First-principles data

Task: estimate the PBE+D3(BJ) result for a 2D slab of ordered InSe0.5S0.5 (#160) (3-layer) (remark: doubtful).
Answer: ionization potential 5.96 eV

Task: estimate the revTPSS result for ZrNbN2 (#51).
Answer: density of states within about 0.4 eV of the Fermi level 0.395 states/eV per atom